Computed values

| crystal | symmetry | case | functional | remark | result |
|---|---|---|---|---|---|
| prereaction complex for gas-phase formation of GeH(OH)3 and H2 from GeH2(OH)2 and H2O by protonolysis | - | multiplicity = 1 | PW6B95-D3(BJ)//ωB97X-D3(BJ) | not checked against measurements | enthalpy at 298 K relative to the separated reactants -26.5 kJ/mol |
| TiN | Fm-3m | free-standing 5.08 nm thick (100) film, 24 atomic layers, 300 K, current along [001] | PBEsol on rescaled r2SCAN geometries | not checked against measurements | ballistic conductance per width (Fermi level shifted by -0.2 eV) 68.0 G₀/nm; ballistic conductance per width (Fermi level shifted by -0.1 eV) 70.7 G₀/nm; ballistic conductance per width (Fermi level shifted by +0.1 eV) 74.4 G₀/nm; ballistic conductance per width (Fermi level shifted by +0.2 eV) 77.3 G₀/nm |
| β-Si3N4(0001) slab terminated by 6.0 OH and 6.0 NH per square nanometer of surface | - | intact adsorbed ZrCl4, adsorbed at a surface density of 0.67 × 10¹⁴ per cm² | r2SCAN on r2SCAN+rVV10 geometries | the surface is metastable, as it has a lower form; a bond of the surface opens | shift of the vacuum level by the adsorbate (relative to the adsorbate-free surface) 0.41 eV |
| V_As–Cl complex near the interface of Al2O3 with As-terminated In0.5Ga0.5As(001) | - | 1.1 Å into the In0.5Ga0.5As from its upper (001) interface with Al2O3, arsenic-terminated (interface 1) | HISS | one site in one model; a metastable level in HSE06; the glass itself may hold the carrier; includes a wider rearrangement of the stack; its depth differs with its charge; the same calculation in HSE06 missed its lab check | transition level above valence band of In0.5Ga0.5As (+1/0) 0.77 eV |
| (10-10) α-quartz SiO2 bearing 7.6 vicinal OH groups per nm² | - | etch step (*O)3SiF + HF(g) + HF(g) → (*O)2SiF2 + *OH + HF(g) (HF breaking the Si-O back bond, with a second HF as the proton's relay), simulation cell of 1.31 nm² | rev-vdW-DF2//r2SCAN+rVV10 | not checked against measurements; a better way to the gas may need less; the reference surface relaxed to a lower form | desorption energy of the gaseous product 0.27 eV |
| gaseous SeCl(NEt2) | - | name: chloro(diethylamido)selenium | r2SCAN-D4//ωB97X-D3(BJ) | not checked against measurements | vertical ionization energy 8.28 eV; adiabatic electron affinity (the anion is in loosely held pieces) 1.78 eV |
| protonolysis reaction Ta(CH3O)4(OH)(g) + H2O(g) → Ta(CH3O)3(OH)2(g) + CH3OH(g) | - | - | ωB97M-V//ωB97X-D3(BJ) | this method missed its lab check on transition metals' reaction enthalpies | reaction enthalpy at 298 K 9.9 kJ/mol; Gibbs energy of reaction at 100 °C and 1 bar 1.5 kJ/mol; Gibbs energy of reaction at 200 °C and 1 bar -1.2 kJ/mol; Gibbs energy of reaction at 300 °C and 1 bar -4.0 kJ/mol; Gibbs energy of reaction at 400 °C and 1 bar -6.9 kJ/mol |
| hydroxylated α-Al2O3(0001) surface with 5.1 terminal and 5.1 bridging OH groups per nm² | - | C atom (bonded to 3 H and C) of intact adsorbed acetic acid, adsorbed at a surface density of 0.73 × 10¹⁴ per cm² | HSE06 ΔSCF on r2SCAN+rVV10 geometries | not checked against measurements; a bond of the surface opens | core-level C 1s binding-energy shift (relative to C bonded to 3 H and C in gaseous AcOH) 0.20 eV |